rev-vdW-DF2 gives WOF on Si-terminated tetragonal WSi₂(112) with 9.6 preadsorbed F atoms per nm² (A = 1.24 nm²) (remark: the surface itself rearranges; the layer rearranges into a higher form than its reference, and a lower one may exist; may include a further rebuilding of the surface) a minimum adsorbate–surface W–Si distance of 2.48 angstrom, a shortest tungsten-tungsten bond from adsorbate to surface of 2.94 angstrom, a minimum adsorbate–surface O–Si distance of 1.75 angstrom, a minimum adsorbate–surface O–W distance of 2.23 angstrom, a tungsten–fluorine bond length in the adsorbate of 1.87 angstrom and a tungsten–oxygen bond length in the adsorbate of 1.97 angstrom.